Calculated properties

Compound	Symmetry	Case	Theory	Remark	Result
tetragonal KCdSb	#129	C_Sb defect	r2SCAN+rVV10 with HSE06 band edges	-	unpaired electrons (charge 0) 1; unpaired electrons (charge -1) 0.00
tetragonal Nb4N3	-	V_N (q = 0) defect, site 4d at 0 0.5 0.25, N-rich	r2SCAN	-	defect formation energy 2.47 eV
orthorhombic Ca2MgAs2	#36	Cr_Mg defect	r2SCAN+rVV10 with HSE06 band edges	-	emission width at 300 K (hole capture at charge -1) 0.28 eV
CaCuAs	P63/mmc	Ca on Cu's site	r2SCAN with HSE06 band edges	-	transition level above valence band (+1/0) 0.49 eV; transition level below conduction band (+1/0) 0.02 eV
Ca4Nb2O9	P21/c	Sm on Ca's site, site 4e at 0.29 0.5 0.77, in the growth that favours it most	r2SCAN with HSE06 band edges	further charges may be stable	formation energy with Fermi level in mid gap -1.61 eV
orthorhombic ZrMnP	#62	V_Zr (q = 0) defect, Zr-rich	r2SCAN	-	unrelaxed formation energy 3.27 eV; change of net moment 2.9 μB
monoclinic ordered Hf0.5Zr0.5O2	#4	H_O defect, site 2a at 0.43 0.14 0.37	r2SCAN with HSE06 band edges	further charges may be stable	unpaired electrons (charge +1) 0.00; unpaired electrons (charge 0) 1; unpaired electrons (charge -1) 0.00
monoclinic Li5ReO6	#12	V_Li defect, site 4h at 0 0.17 0.5, in the growth that favours it most	r2SCAN with HSE06 band edges	-	formation energy with Fermi level at valence band top (charge +1) 1.33 eV; formation energy with Fermi level at valence band top (charge 0) 1.87 eV; formation energy with Fermi level at valence band top (charge -1) 3.31 eV
BiS2	C2/m	Cl on S's site, site 4i at 0.16 0 0.84	r2SCAN+rVV10 with HSE06 band edges	-	emission width at 300 K (hole capture at charge -1) 0.38 eV
monoclinic BaMn2O(PO4)2	#5	V_O (q = 0) defect, site 2b at 0 0.68 0.5, O-rich	r2SCAN+U	-	change of net moment 2 μB
rhombohedral Zn3In2Se6	#146	V_Se defect, site 3a at 0 0 0.3, in the growth that favours it most	r2SCAN+rVV10 with HSE06 band edges	further charges may be stable	formation energy with Fermi level at valence band top (charge +2) 0.32 eV; formation energy with Fermi level at valence band top (charge 0) 2.36 eV
tetragonal Sc2MnRh5B2 (110)	#127	terminated by a half layer of Mn, with ScRh2 beneath	r2SCAN	-	surface energy 2.15 J/m2
ScPd5S	P4/mmm	(100) surface, ending in half a plane of ScPd2 over Pd3S	r2SCAN	-	outer atoms move out from slab middle (Sc) -0.23 Å; outer atoms move out from slab middle (Pd) -0.10 Å
wolframite-type ScTaO4	-	Sc_i defect	r2SCAN with HSE06 band edges	-	unpaired electrons (charge +3) 0.00; unpaired electrons (charge +2) 1; unpaired electrons (charge +1) 0.00; unpaired electrons (charge 0) 1; unpaired electrons (charge -1) 0.00
emplectite (BiCuS2)	-	Ho_Bi defect, in the growth that favours it most	r2SCAN+rVV10 with HSE06 band edges	-	formation energy with Fermi level in mid gap 0.93 eV
3R-MoS2	-	V_S defect, site 3a at 0 0 0.42, in the growth that favours it most	r2SCAN+rVV10 with HSE06 band edges	-	formation energy with Fermi level at valence band top (charge 0) 1.64 eV; formation energy with Fermi level at valence band top (charge -1) 2.58 eV; formation energy with Fermi level at valence band top (charge -2) 4.09 eV; formation energy with Fermi level at valence band top (charge -3) 5.86 eV